{"formula": "monoclinic VTiNb2O8", "sg": "Cm, no. 8", "xc": "LDA", "remark": "doubtful: it includes the strain energy of another functional's geometry", "formation energy from the elements [eV atom⁻¹]": -2.89}
{"formula": "hexagonal NbNaSeS", "sg": "P-6m2, no. 187", "xc": "PET-OMAD-S+D3(BJ) (machine-learned potential)", "formation energy from the elements [eV atom⁻¹]": -1.25}